Computed values

Within r2SCAN+rVV10, Y3Se4 in I4/mmm is found to have an interband contribution to ε_2 at 3 eV of 3.7 and an interband contribution to ε_2 at 5 eV of 7.1.
SnBi in Fmmm was studied in r2SCAN+rVV10, where its interband contribution to ε_2 at 3 eV equals 12 and its interband contribution to ε_2 at 5 eV equals 4.4.
MgIr3B in R-3m was studied in r2SCAN meta-GGA, where its interband contribution to ε_2 at 3 eV equals 16 and its interband contribution to ε_2 at 5 eV equals 7.3.
Heusler Pd2MnSb in Fm-3m was studied in r2SCAN meta-GGA, where its interband contribution to ε_2 at 0.5 eV equals 56, its interband contribution to ε_2 at 0.75 eV equals 23, its interband contribution to ε_2 at 1 eV equals 14, its interband contribution to ε_2 at 1.25 eV equals 12, its interband contribution to ε_2 at 1.5 eV equals 12 and its interband contribution to ε_2 at 2 eV equals 13.
Within r2SCAN meta-GGA, Sc2ZrAg in P4/mmm is found to have an interband contribution to ε_2 at 3 eV of 11 and an interband contribution to ε_2 at 5 eV of 4.2.
Within r2SCAN meta-GGA, SrPtZn2Ge in Imm2 is found to have an interband contribution to ε_2 at 3 eV of 8.4 and an interband contribution to ε_2 at 5 eV of 6.5.
YRh8P2 in C2/m was studied in r2SCAN meta-GGA, where its interband contribution to ε_2 at 3 eV equals 14 and its interband contribution to ε_2 at 5 eV equals 6.3.
Within r2SCAN meta-GGA, Ag2AuSiS4 in I-42m is found to have an interband contribution to ε_2 at 0.5 eV of 8.0, an interband contribution to ε_2 at 0.75 eV of 7.8, an interband contribution to ε_2 at 1 eV of 10, an interband contribution to ε_2 at 1.25 eV of 5.7, an interband contribution to ε_2 at 1.5 eV of 1.6 and an interband contribution to ε_2 at 2 eV of 1.8.
Within r2SCAN meta-GGA, La2MgAu4Al3 in P-4m2 is found to have an interband contribution to ε_2 at 3 eV of 7.4 and an interband contribution to ε_2 at 5 eV of 8.5.
CaLa4Sn15 in P4/mmm was studied in r2SCAN meta-GGA, where its interband contribution to ε_2 at 3 eV equals 11 and its interband contribution to ε_2 at 5 eV equals 6.0.
WMoC2 in Pmm2 was studied in r2SCAN meta-GGA, where its interband contribution to ε_2 at 0.5 eV equals 3.8, its interband contribution to ε_2 at 0.75 eV equals 4.1, its interband contribution to ε_2 at 1 eV equals 7.1, its interband contribution to ε_2 at 1.25 eV equals 9.6, its interband contribution to ε_2 at 1.5 eV equals 11 and its interband contribution to ε_2 at 2 eV equals 13.
ZrTaMoIr in F-43m was studied in r2SCAN meta-GGA, where its interband contribution to ε_2 at 0.5 eV equals 47, its interband contribution to ε_2 at 0.75 eV equals 35, its interband contribution to ε_2 at 1 eV equals 40, its interband contribution to ε_2 at 1.25 eV equals 33, its interband contribution to ε_2 at 1.5 eV equals 30 and its interband contribution to ε_2 at 2 eV equals 28.
Within r2SCAN meta-GGA, La2Rh4PtSn3 in P-4m2 is found to have an interband contribution to ε_2 at 3 eV of 11 and an interband contribution to ε_2 at 5 eV of 7.0.
Within r2SCAN meta-GGA, LaZn2Ga5 in Immm is found to have an interband contribution to ε_2 at 0.5 eV of 63, an interband contribution to ε_2 at 0.75 eV of 75, an interband contribution to ε_2 at 1 eV of 73, an interband contribution to ε_2 at 1.25 eV of 70, an interband contribution to ε_2 at 1.5 eV of 54 and an interband contribution to ε_2 at 2 eV of 31.
Ag9In4 in P-43m was studied in r2SCAN meta-GGA, where its interband contribution to ε_2 at 0.5 eV equals 90, its interband contribution to ε_2 at 0.75 eV equals 105, its interband contribution to ε_2 at 1 eV equals 86, its interband contribution to ε_2 at 1.25 eV equals 51, its interband contribution to ε_2 at 1.5 eV equals 38 and its interband contribution to ε_2 at 2 eV equals 18.
Within r2SCAN meta-GGA, Ag2CuGaSe4 in I-4 is found to have an interband contribution to ε_2 at 0.5 eV of 35, an interband contribution to ε_2 at 0.75 eV of 26, an interband contribution to ε_2 at 1 eV of 9.9, an interband contribution to ε_2 at 1.25 eV of 4.8, an interband contribution to ε_2 at 1.5 eV of 2.4 and an interband contribution to ε_2 at 2 eV of 0.91.